Computed values

Formula  Symmetry  Method  Largest atomic spin magnetic moment [μ_B]
PbMnCl6  Pmma  rVV10  3.590
NaMn4AgO8  Pc  r2SCAN  3.760
HfVO4  Pc  PBEsol  0.987
Ag2MnAlF7  Ima2  r2SCAN  4.620